Computed values

r2SCAN+rVV10 gives the added Zr atom (originally bonded to 6 F) carrying 2 OCH3 (the surface has 2 F fewer) on β-ZrF₄(100) with one added ZrF₄ unit (1.54 nm² supercell) a Bader charge of the Zr atom of 2.77 e, a total Bader charge of the ligands of -1.09 e, an outward displacement of the Zr atom of 0.00 Å, a length of the Zr atom's shortest bond to the surface of 2.09 Å and a number of the Zr atom's remaining bonds to the surface of 3.
r2SCAN+rVV10 predicts that the added Zr atom (originally bonded to 6 F) carrying 1 NH2 (the surface has 1 F fewer) on β-ZrF4(100) with one added ZrF4 unit (1.54 nm² cell) has a Bader charge of the Zr atom of 2.80 e, a total Bader charge of the ligands of -0.55 e, an outward displacement of the Zr atom of 0.03 Å, a length of the Zr atom's shortest bond to the surface of 2.09 Å and a number of the Zr atom's remaining bonds to the surface of 3.
DFT (r2SCAN) predicts that Zr on C's site in Si2CN4 (Aea2) has a Bader charge of the Zr atom (defect charge +2) of 2.30 e and a Bader charge of the Zr atom (defect charge 0) of 2.22 e.
DFT (r2SCAN) gives Zr substituting for In in ordered In₀.₂₅Al₀.₇₅P (P-43m) (atomically ordered alloy) a Bader charge of the Zr atom (defect charge +1) of 1.90 e.